Computed values

BaZn2As2 (space group P-3m1), at 300 K
functional: r²SCAN
grain-interior phonon thermal conductivity parallel to a at 100 nm grain size: 3.1 W/m·K
b-axis lattice thermal conductivity of a single 100 nm grain: 3.1 W/m·K
c-axis κph within one 100 nm crystallite: 1.8 W/m·K

BiMg₂SbSr (space group P3m1), evaluated at temperature T = 600 K
functional: r²SCAN+rVV10
grain-interior phonon thermal conductivity parallel to a at 100 nm grain size: 1.9 W/m·K
b-axis lattice thermal conductivity of a single 100 nm grain: 1.9 W/m·K
c-axis κph within one 100 nm crystallite: 1.4 W/m·K

ordered Mg₀.₂Zn₀.₈O (space group P3m1), evaluated at temperature T = 600 K
functional: r²SCAN
grain-interior phonon thermal conductivity parallel to a at 100 nm grain size: 11 W/m·K
b-axis lattice thermal conductivity of a single 100 nm grain: 11 W/m·K
c-axis κph within one 100 nm crystallite: 5.1 W/m·K

zirconium monosulfide (ZrS) (space group P4/nmm), evaluated at temperature T = 600 K
functional: r²SCAN
remark: metallic, and in good metals electrons carry most of the heat; the lattice part leaves out scattering by electrons, so may be too high
grain-interior phonon thermal conductivity parallel to a at 100 nm grain size: 3.0 W/m·K
b-axis lattice thermal conductivity of a single 100 nm grain: 3.0 W/m·K
c-axis κph within one 100 nm crystallite: 0.79 W/m·K

AlCoGaO₄ (space group P4₁), evaluated at temperature T = 600 K
functional: r²SCAN+U
grain-interior phonon thermal conductivity parallel to a at 100 nm grain size: 6.1 W/m·K
b-axis lattice thermal conductivity of a single 100 nm grain: 6.1 W/m·K
c-axis κph within one 100 nm crystallite: 6.4 W/m·K

NSbSr₄Te (space group Cmcm), evaluated at temperature T = 600 K
functional: r²SCAN+rVV10
grain-interior phonon thermal conductivity parallel to a at 100 nm grain size: 1.0 W/m·K
b-axis lattice thermal conductivity of a single 100 nm grain: 0.50 W/m·K
c-axis κph within one 100 nm crystallite: 1.1 W/m·K

niobium oxyphosphate (NbO(PO₄)) (space group P4/n), evaluated at temperature T = 600 K
functional: r²SCAN
grain-interior phonon thermal conductivity parallel to a at 100 nm grain size: 4.3 W/m·K
b-axis lattice thermal conductivity of a single 100 nm grain: 4.3 W/m·K
c-axis κph within one 100 nm crystallite: 3.2 W/m·K

K2ThSeS2 (space group C2/m), at 300 K
functional: r²SCAN+rVV10
grain-interior phonon thermal conductivity parallel to a at 100 nm grain size: 1.6 W/m·K
b-axis lattice thermal conductivity of a single 100 nm grain: 1.4 W/m·K
c-axis κph within one 100 nm crystallite: 0.97 W/m·K

Ag₃NbS₂Se₂ (space group Cmm2), evaluated at temperature T = 300 K
functional: r²SCAN+rVV10
grain-interior phonon thermal conductivity parallel to a at 100 nm grain size: 1.0 W/m·K
b-axis lattice thermal conductivity of a single 100 nm grain: 1.1 W/m·K
c-axis κph within one 100 nm crystallite: 1.0 W/m·K

Mn3OF5 (space group C2/m), at 300 K
functional: r²SCAN+U
grain-interior phonon thermal conductivity parallel to a at 100 nm grain size: 4.3 W/m·K
b-axis lattice thermal conductivity of a single 100 nm grain: 3.6 W/m·K
c-axis κph within one 100 nm crystallite: 3.6 W/m·K

marcasite-type osmium ditelluride, evaluated at temperature T = 300 K
functional: r²SCAN
grain-interior phonon thermal conductivity parallel to a at 100 nm grain size: 14 W/m·K
b-axis lattice thermal conductivity of a single 100 nm grain: 12 W/m·K
c-axis κph within one 100 nm crystallite: 20 W/m·K

Co₂O₄Sr (space group P2₁/m), evaluated at temperature T = 300 K
functional: r²SCAN+U
grain-interior phonon thermal conductivity parallel to a at 100 nm grain size: 21 W/m·K
b-axis lattice thermal conductivity of a single 100 nm grain: 14 W/m·K
c-axis κph within one 100 nm crystallite: 5.7 W/m·K

gallium antimonate (GaSbO₄) (space group I4₁md), evaluated at temperature T = 300 K
functional: r²SCAN
grain-interior phonon thermal conductivity parallel to a at 100 nm grain size: 13 W/m·K
b-axis lattice thermal conductivity of a single 100 nm grain: 13 W/m·K
c-axis κph within one 100 nm crystallite: 16 W/m·K

α-Zn3(PO4)2 (space group C2/c), at 600 K
functional: r²SCAN
grain-interior phonon thermal conductivity parallel to a at 100 nm grain size: 1.3 W/m·K
b-axis lattice thermal conductivity of a single 100 nm grain: 1.3 W/m·K
c-axis κph within one 100 nm crystallite: 0.99 W/m·K

Cu3AsSe2S2 (space group C2), at 300 K
functional: r²SCAN
grain-interior phonon thermal conductivity parallel to a at 100 nm grain size: 1.8 W/m·K
b-axis lattice thermal conductivity of a single 100 nm grain: 2.0 W/m·K
c-axis κph within one 100 nm crystallite: 2.0 W/m·K

BaMn2P2 (space group I4/mmm), at 600 K
functional: r²SCAN
grain-interior phonon thermal conductivity parallel to a at 100 nm grain size: 2.5 W/m·K
b-axis lattice thermal conductivity of a single 100 nm grain: 2.5 W/m·K
c-axis κph within one 100 nm crystallite: 1.1 W/m·K